DFT results

When SnIrHfLi (space group F-43m) is calculated with DFT (PBEsol), the compression modulus is 158 GPa.
We ran HSE06+D3(BJ) on In3AsS2Se4 (space group Cm) and found that its minimum optical phonon frequency ω_min at the Γ point (imaginary modes negative) is 20.25 cm-1.